Computed values

Q: What does r2SCAN+rVV10 give for Mn2CoH5Se in I4mm?
A: The density is 4.24 g/cm³ and the cohesive energy is 3.15 eV/atom.

Q: What does r2SCAN+rVV10 give for In5BiSb4 in I-4?
A: The density is 5.98 g/cm³, the energy above competing phases is 0 meV/atom, the cohesive energy is 2.86 eV/atom and the states at Fermi level is 0.00 per eV per atom.

Task: estimate the r2SCAN+rVV10 result for LaTeBr in P4/nmm.
Answer: density 6.29 g/cm³, energy above competing phases 27 meV/atom and cohesive energy 4.79 eV/atom

Task: estimate the r²SCAN result for GaNaH2 in Pnma.
Answer: density 2.73 g/cm³ and cohesive energy 2.36 eV/atom